Formula; Space group; Functional; Result
SrCu3; P63/mmc; DFT (r2SCAN); "principal component of the electric field gradient at the strontium site -7.41 ×10²¹ V/m²; asymmetry parameter of the electric field gradient at Sr 0.00; magnitude of the Sr quadrupole coupling constant 54.6 MHz; highest nuclear quadrupole resonance frequency of strontium 9.10 MHz"
Ag2MnO2(PO4); C2/m; r2SCAN+U; "principal component of the electric field gradient at the phosphorus site 0.93 ×10²¹ V/m²; asymmetry parameter of the electric field gradient at P 0.19"
BaRhSb; P213; r2SCAN+rVV10; "principal component of the electric field gradient at the barium site -1.63 ×10²¹ V/m²; asymmetry parameter of the electric field gradient at Ba 0.00; magnitude of the Ba quadrupole coupling constant 9.28 MHz; highest nuclear quadrupole resonance frequency of barium 4.64 MHz; principal component of the electric field gradient at the rhodium site 4.32 ×10²¹ V/m²; asymmetry parameter of the electric field gradient at Rh 0.00"
CaSnSe2F; P4/nmm; r2SCAN+rVV10; "principal component of the electric field gradient at the fluorine site 0.69 ×10²¹ V/m²; asymmetry parameter of the electric field gradient at F 0.00"
Ca2Ir2InSn3; Cm; DFT (r2SCAN); "principal component of the electric field gradient at the indium site 11.2 ×10²¹ V/m²; asymmetry parameter of the electric field gradient at In 0.13; magnitude of the In quadrupole coupling constant 209 MHz; highest nuclear quadrupole resonance frequency of indium 34.9 MHz"
β-manganese tetraborate; -; r2SCAN+U; "principal component of the electric field gradient at the manganese site 2.66 ×10²¹ V/m²; asymmetry parameter of the electric field gradient at Mn 0.56; magnitude of the Mn quadrupole coupling constant 21.2 MHz; highest nuclear quadrupole resonance frequency of manganese 6.04 MHz"
FrAsH; C2/m; r2SCAN+rVV10; "principal component of the electric field gradient at the francium site 14.7 ×10²¹ V/m²; asymmetry parameter of the electric field gradient at Fr 0.38; principal component of the electric field gradient at the arsenic site -34.7 ×10²¹ V/m²; asymmetry parameter of the electric field gradient at As 0.35; magnitude of the As quadrupole coupling constant 261 MHz; highest nuclear quadrupole resonance frequency of arsenic 133 MHz"
Ba2GdO4; I4/mmm; DFT (r2SCAN); "principal component of the electric field gradient at the barium site -8.90 ×10²¹ V/m²; asymmetry parameter of the electric field gradient at Ba 0.00; magnitude of the Ba quadrupole coupling constant 50.8 MHz; highest nuclear quadrupole resonance frequency of barium 25.4 MHz; principal component of the electric field gradient at the gadolinium site 7.28 ×10²¹ V/m²; asymmetry parameter of the electric field gradient at Gd 0.00"
FeCo2; C2/m; DFT (r2SCAN); "principal component of the electric field gradient at the iron site 0.61 ×10²¹ V/m²; asymmetry parameter of the electric field gradient at Fe 0.34"
Sr2PdSi; Amm2; DFT (r2SCAN); "principal component of the electric field gradient at the palladium site -15.5 ×10²¹ V/m²; asymmetry parameter of the electric field gradient at Pd 0.03; magnitude of the Pd quadrupole coupling constant 248 MHz; highest nuclear quadrupole resonance frequency of palladium 74.4 MHz; principal component of the electric field gradient at the silicon site 1.44 ×10²¹ V/m²; asymmetry parameter of the electric field gradient at Si 0.72"
MgSn2Se4; C2/m; r2SCAN+rVV10; "principal component of the electric field gradient at the magnesium site -0.36 ×10²¹ V/m²; asymmetry parameter of the electric field gradient at Mg 0.88; magnitude of the Mg quadrupole coupling constant 1.72 MHz; highest nuclear quadrupole resonance frequency of magnesium 0.463 MHz; principal component of the electric field gradient at the tin site -18.2 ×10²¹ V/m²; asymmetry parameter of the electric field gradient at Sn 0.03"
Eu2GeO5; C2/c; DFT (r2SCAN); "principal component of the electric field gradient at the germanium site 3.84 ×10²¹ V/m²; asymmetry parameter of the electric field gradient at Ge 0.88; magnitude of the Ge quadrupole coupling constant 18.2 MHz; highest nuclear quadrupole resonance frequency of germanium 2.84 MHz"
Hf6CoAl2; P-62m; DFT (r2SCAN); "principal component of the electric field gradient at the cobalt site 10.0 ×10²¹ V/m²; asymmetry parameter of the electric field gradient at Co 0.00; magnitude of the Co quadrupole coupling constant 102 MHz; highest nuclear quadrupole resonance frequency of cobalt 21.8 MHz; principal component of the electric field gradient at the aluminum site 2.98 ×10²¹ V/m²; asymmetry parameter of the electric field gradient at Al 0.00"
mixed-valence perovskite CsAuBr3; -; r2SCAN+rVV10; "principal component of the electric field gradient at the cesium site 0.37 ×10²¹ V/m²; asymmetry parameter of the electric field gradient at Cs 0.00; magnitude of the Cs quadrupole coupling constant 0.031 MHz; highest nuclear quadrupole resonance frequency of cesium 0.007 MHz"
PdGa2; Cmce; DFT (r2SCAN); "principal component of the electric field gradient at the palladium site -3.45 ×10²¹ V/m²; asymmetry parameter of the electric field gradient at Pd 0.05; magnitude of the Pd quadrupole coupling constant 55.1 MHz; highest nuclear quadrupole resonance frequency of palladium 16.5 MHz"
CoPt5Zn4; P4/mmm; DFT (r2SCAN); "principal component of the electric field gradient at the cobalt site -6.05 ×10²¹ V/m²; asymmetry parameter of the electric field gradient at Co 0.00; magnitude of the Co quadrupole coupling constant 61.5 MHz; highest nuclear quadrupole resonance frequency of cobalt 13.2 MHz"